When the Σ5 (310)[001] symmetric tilt grain boundary in bcc Mo (elongated perpendicular to the interface at 0 K, in-plane lattice constrained, 52-site bicrystal, least width 5.2 Å, interfaces separated by 13 Å, 520 eV cutoff) is calculated with DFT (r2SCAN) (remark: not checked against measurements; usually a few % past an instability), the peak normal stress σ_max in an ab initio tensile test is 30.9 GPa.
When an ordered alloy with Pb substituting for 1 of 16 W atoms in tungsten (Im-3m) (W15Pb (Pm-3m), neutral cell, [100] uniaxial tension with lateral and shear stresses relaxed) is calculated with RPBE (remark: not checked against measurements; earlier instabilities weren't tested), the ideal tensile strength (first maximum of the true stress) is 19.2 GPa, the engineering strain corresponding to the ideal tensile strength is 16.5 % and the change in ideal tensile strength relative to the pure host is -30.1 %.
When an ordered alloy with Mg on 1 of 16 Ge sites in Ge (Fd-3m) (neutral Ge15Mg cell of symmetry F-43m, in tension along [111], other stresses relaxed) is calculated with HSE06 on r2SCAN geometries (remark: not checked against measurements; a rough estimate, from a coarse k-mesh; earlier instabilities weren't tested), the ideal strength in tension, estimated at the strain where the r2SCAN stress peaks is 11.8 GPa.